ordered Cd0.6Hg0.4Se (space group Imm2) | r²SCAN | formation energy from the elements: -0.54 eV per atom
Fe2Cu4AlIn7 (space group C2) | PET-OMat-S (machine-learned potential) | formation energy from the elements: 0.10 eV per atom
AgPd2W (space group P4/mmm) | HSE06 (remark: doubtful: it includes the strain energy of another functional's geometry) | formation energy from the elements: -0.05 eV per atom
Mg2Au3AgHg3 (space group Cm) | r²SCAN | formation energy from the elements: -0.20 eV per atom
In2GaAl2Sb5 (space group I-4m2) | HSE06 | formation energy from the elements: -0.24 eV per atom
MgCdZn2Se4 (space group Cm) | LDA (remark: doubtful: it includes the strain energy of another functional's geometry) | formation energy from the elements: -0.74 eV per atom
Cd5STe4 (space group I-4m2) | r²SCAN | formation energy from the elements: -0.60 eV per atom
FeMnTi2 (space group P4/mmm) | r²SCAN (remark: doubtful) | formation energy from the elements: -0.19 eV per atom
Sc3Mn2IrSnGe2 (space group Amm2) | N12 | formation energy from the elements: -0.65 eV per atom
MoNb2Si (space group P4_2/mmc) | rev-vdW-DF2 (remark: doubtful: it includes the strain energy of another functional's geometry) | formation energy from the elements: -0.37 eV per atom
SnFe8 (space group I4/mmm) | HSE06 (remark: doubtful: it includes the strain energy of another functional's geometry) | formation energy from the elements: 0.51 eV per atom
Hf2N2O (space group P2_1/m) | r2SCAN+rVV10 | formation energy from the elements: -2.43 eV per atom